First-principles data

rhombohedral Sc₂BiAs (space group No. 166) / r2SCAN+rVV10, for the best-conducting or the mean polarisation (remark: above a zero of ε1 at 0.53 eV that is too damped to count) / energy of the lowest plasmon for the best-conducting or the mean polarisation 16.22 eV